PBE run on orthorhombic Zn₂PdPt in No. 63, (001) slab, d_slab = 8.1 Å (remark: doubtful: it includes the strain energy of another functional's geometry) finished: surface energy γ = 1.34 J m-2
vdW-DF-cx run on TiO₂(B) in No. 12, (100) slab, d_slab = 11.8 Å finished: surface energy γ = 0.94 J m-2; vs expt.: TiO2 (rutile, P42/mnm): mean surface energy 2.2 J/m² (anhydrous surface)
PW91 run on PtZnGa2Al2 in R3m, (010) surface, 6.3 Å film (remark: doubtful: it includes the strain energy of another functional's geometry) finished: surface energy γ = 0.91 J m-2
PBEsol run on Ti2AlSi3 in Amm2, (010) surface, 7.2 Å film finished: surface energy γ = 2.29 J m-2
LDA run on trigonal Al₂InNP₂ in No. 156, (112̄0) slab, d_slab = 5.6 Å (remark: doubtful: it includes the strain energy of another functional's geometry) finished: surface energy γ = 0.73 J m-2
PBE run on Cu, (001) slab, d_slab = 8.9 Å (remark: doubtful: it includes the strain energy of another functional's geometry) finished: surface energy γ = 1.45 J m-2; vs expt.: Cu (Fm-3m): mean surface energy 1.72 J/m² (at melting point)
PET-MAD-S 1.6 (machine-learned potential) run on Ba2PtH6 in Cmce, (110) surface, 10.9 Å film finished: surface energy γ = 0.58 J m-2
PBEsol run on MgCdZn2S4 in R3m, (11-20) surface, 5.9 Å film finished: surface energy γ = 0.49 J m-2
WC run on rhombohedral ZnCdS₂ in No. 160, (112̄0) slab, d_slab = 8.0 Å finished: surface energy γ = 0.48 J m-2
PBEsol run on orthorhombic Nb₃CN₂ in No. 71, (001) slab, d_slab = 9.4 Å finished: surface energy γ = 2.10 J m-2
PET-OMAD-S (machine-learned potential) run on orthorhombic WCoP in No. 62, (001) slab, d_slab = 6.7 Å finished: surface energy γ = 2.66 J m-2
PBEsol run on CrB-type ZrSi, (110) slab, d_slab = 3.5 Å finished: surface energy γ = 2.56 J m-2